Calculated properties

Within r2SCAN, Pd₃Pt₃Sn₂Ge (space group P6̄2m) is found to have a formation energy of -0.49 eV/atom.